First-principles data

Cd₂HgTe₃ in #9 | derived from HSE06, and from the study of doping limits (r²SCAN+rVV10, against HSE06's band edges) | doping-limit window width 1.40 eV
ilmenite SnMgO₃ | derived from HSE06, and from the study of doping limits (r²SCAN, against HSE06's band edges) | doping-limit window width 2.45 eV